First-principles data

## AgRuTeO6 (P-31c)
r2SCAN meta-GGA results
rms displacement of Ag along c at 298 K: 0.104 Å
root-mean-square displacement of silver perpendicular to the c axis at 298 K: 0.104 Å
rms displacement of Ru along c at 298 K: 0.097 Å
root-mean-square displacement of ruthenium perpendicular to the c axis at 298 K: 0.066 Å
rms displacement of Te along c at 298 K: 0.092 Å
root-mean-square displacement of tellurium perpendicular to the c axis at 298 K: 0.066 Å

## NaY(CO3)F2 (Pnma)
r2SCAN meta-GGA results
root-mean-square displacement of fluorine atoms along a at 298 K: 0.130 Å
√⟨u_b²⟩ of F at 298 K: 0.090 Å
rms displacement of F along c at 298 K: 0.100 Å

## orthorhombic holmium orthoferrite
r²SCAN+U results
root-mean-square displacement of oxygen atoms along a at 298 K: 0.072 Å
√⟨u_b²⟩ of O at 298 K: 0.078 Å
rms displacement of O along c at 298 K: 0.074 Å

## SmCoGe2 (samarium cobalt germanide) (Cmcm)
r2SCAN meta-GGA results
root-mean-square displacement of germanium atoms along a at 298 K: 0.093 Å
√⟨u_b²⟩ of Ge at 298 K: 0.075 Å
rms displacement of Ge along c at 298 K: 0.079 Å

## cobalt pyroborate (Co2B2O5) (P-1)
r²SCAN+U results
root-mean-square displacement of oxygen atoms along a at 298 K: 0.099 Å
√⟨u_b²⟩ of O at 298 K: 0.081 Å
rms displacement of O along c at 298 K: 0.081 Å

## monoclinic lanthanum niobate
r2SCAN meta-GGA results
root-mean-square displacement of oxygen atoms along a at 298 K: 0.103 Å
√⟨u_b²⟩ of O at 298 K: 0.099 Å
rms displacement of O along c at 298 K: 0.101 Å

## Sc-Fe-Ga compound ScFe6Ga6 (Immm)
r2SCAN meta-GGA results
root-mean-square displacement of scandium atoms along a at 298 K: 0.087 Å
√⟨u_b²⟩ of Sc at 298 K: 0.103 Å
rms displacement of Sc along c at 298 K: 0.086 Å
root-mean-square displacement of iron atoms along a at 298 K: 0.063 Å
√⟨u_b²⟩ of Fe at 298 K: 0.068 Å
rms displacement of Fe along c at 298 K: 0.063 Å

## PdPtTeO6 (P-31c)
r2SCAN meta-GGA results
rms displacement of O along c at 298 K: 0.083 Å
root-mean-square displacement of oxygen perpendicular to the c axis at 298 K: 0.073 Å

## calcium zinc oxysulfide (CaZnOS) (Cmc21)
r2SCAN meta-GGA results
root-mean-square displacement of calcium atoms along a at 298 K: 0.085 Å
√⟨u_b²⟩ of Ca at 298 K: 0.098 Å
rms displacement of Ca along c at 298 K: 0.090 Å
root-mean-square displacement of zinc atoms along a at 298 K: 0.096 Å
√⟨u_b²⟩ of Zn at 298 K: 0.090 Å
rms displacement of Zn along c at 298 K: 0.092 Å

## CsNdO2 (P63/mmc)
r2SCAN meta-GGA results
rms displacement of Cs along c at 298 K: 0.120 Å
root-mean-square displacement of cesium perpendicular to the c axis at 298 K: 0.102 Å
rms displacement of Nd along c at 298 K: 0.088 Å
root-mean-square displacement of neodymium perpendicular to the c axis at 298 K: 0.069 Å
rms displacement of O along c at 298 K: 0.096 Å
root-mean-square displacement of oxygen perpendicular to the c axis at 298 K: 0.089 Å

## HfCoAs (hafnium cobalt arsenide) (Pnma)
r2SCAN meta-GGA results
root-mean-square displacement of hafnium atoms along a at 298 K: 0.058 Å
√⟨u_b²⟩ of Hf at 298 K: 0.064 Å
rms displacement of Hf along c at 298 K: 0.059 Å
root-mean-square displacement of cobalt atoms along a at 298 K: 0.070 Å
√⟨u_b²⟩ of Co at 298 K: 0.068 Å
rms displacement of Co along c at 298 K: 0.068 Å

## Li2BaMg(PO4)2 (P-3)
r2SCAN meta-GGA results
rms displacement of P along c at 298 K: 0.067 Å
root-mean-square displacement of phosphorus perpendicular to the c axis at 298 K: 0.062 Å
rms displacement of O along c at 298 K: 0.085 Å
root-mean-square displacement of oxygen perpendicular to the c axis at 298 K: 0.082 Å

## AgInGeSe4 (I-4)
r²SCAN+rVV10 results
rms displacement of Se along c at 298 K: 0.119 Å
root-mean-square displacement of selenium perpendicular to the c axis at 298 K: 0.114 Å

## melilite-type Dy2Be2GeO7
r2SCAN meta-GGA results
rms displacement of O along c at 298 K: 0.069 Å
root-mean-square displacement of oxygen perpendicular to the c axis at 298 K: 0.076 Å

## CuGeS3 (P21/m)
r²SCAN+rVV10 results
root-mean-square displacement of sulfur atoms along a at 298 K: 0.116 Å
√⟨u_b²⟩ of S at 298 K: 0.103 Å
rms displacement of S along c at 298 K: 0.144 Å

## yttrium oxyorthogermanate (Y2GeO5) (C2/c)
r2SCAN meta-GGA results
root-mean-square displacement of yttrium atoms along a at 298 K: 0.071 Å
√⟨u_b²⟩ of Y at 298 K: 0.076 Å
rms displacement of Y along c at 298 K: 0.069 Å
root-mean-square displacement of germanium atoms along a at 298 K: 0.065 Å
√⟨u_b²⟩ of Ge at 298 K: 0.067 Å
rms displacement of Ge along c at 298 K: 0.075 Å

## monoclinic aluminum niobate
r2SCAN meta-GGA results
root-mean-square displacement of oxygen atoms along a at 298 K: 0.078 Å
√⟨u_b²⟩ of O at 298 K: 0.078 Å
rms displacement of O along c at 298 K: 0.080 Å

## Ba2La4CuPtO10 (Cmmm)
r2SCAN meta-GGA results
root-mean-square displacement of barium atoms along a at 298 K: 0.103 Å
√⟨u_b²⟩ of Ba at 298 K: 0.098 Å
rms displacement of Ba along c at 298 K: 0.096 Å
root-mean-square displacement of lanthanum atoms along a at 298 K: 0.066 Å
√⟨u_b²⟩ of La at 298 K: 0.068 Å
rms displacement of La along c at 298 K: 0.075 Å

## Ca2MnWO6 (P21/c)
r²SCAN+U results
root-mean-square displacement of tungsten atoms along a at 298 K: 0.060 Å
√⟨u_b²⟩ of W at 298 K: 0.058 Å
rms displacement of W along c at 298 K: 0.059 Å
root-mean-square displacement of oxygen atoms along a at 298 K: 0.085 Å
√⟨u_b²⟩ of O at 298 K: 0.084 Å
rms displacement of O along c at 298 K: 0.087 Å

## CrNb2S6 (chromium niobium sulfide) (C2/m)
r²SCAN+rVV10 results
root-mean-square displacement of chromium atoms along a at 298 K: 0.098 Å
√⟨u_b²⟩ of Cr at 298 K: 0.076 Å
rms displacement of Cr along c at 298 K: 0.098 Å
root-mean-square displacement of niobium atoms along a at 298 K: 0.121 Å
√⟨u_b²⟩ of Nb at 298 K: 0.090 Å
rms displacement of Nb along c at 298 K: 0.129 Å

## Rb2Pd3S4 (rubidium palladium sulfide) (Fddd)
r2SCAN meta-GGA results
root-mean-square displacement of sulfur atoms along a at 298 K: 0.131 Å
√⟨u_b²⟩ of S at 298 K: 0.135 Å
rms displacement of S along c at 298 K: 0.145 Å

## MgVF4 (Cmmm)
r²SCAN+U results
root-mean-square displacement of fluorine atoms along a at 298 K: 0.100 Å
√⟨u_b²⟩ of F at 298 K: 0.113 Å
rms displacement of F along c at 298 K: 0.088 Å

## sodium cyanide phase III
r2SCAN meta-GGA results
root-mean-square displacement of nitrogen atoms along a at 298 K: 0.176 Å
√⟨u_b²⟩ of N at 298 K: 0.184 Å
rms displacement of N along c at 298 K: 0.129 Å

## CsNdS2 (cesium neodymium sulfide) (P63/mmc)
r²SCAN+rVV10 results
rms displacement of Cs along c at 298 K: 0.113 Å
root-mean-square displacement of cesium perpendicular to the c axis at 298 K: 0.131 Å
rms displacement of Nd along c at 298 K: 0.098 Å
root-mean-square displacement of neodymium perpendicular to the c axis at 298 K: 0.085 Å
rms displacement of S along c at 298 K: 0.098 Å
root-mean-square displacement of sulfur perpendicular to the c axis at 298 K: 0.097 Å